Simulation summary

Calculations on an Al$_8$Ge(110) slab [No. 139] (3 Al termination above 3 Al and, on the other side, Al$_2$Ge termination above 3 Al) with r²SCAN yield an average surface energy of 0.91 J/m2 and a mean direction-averaged surface stress (tensile positive) of 2.1 N/m.
With r²SCAN with HSE06 band edges, we obtain for the point defect Ba$_\text{i}$ in Ba$_3$Sn$_2$O$_7$ [No. 139] (remark: further charges may be stable) a (2+/+) level relative to the valence band maximum of 3.47 eV, a (2+/+) level's depth below the conduction band minimum of 0.07 eV, a (+/0) level relative to the valence band maximum of 3.52 eV and a (+/0) level's depth below the conduction band minimum of 0.02 eV.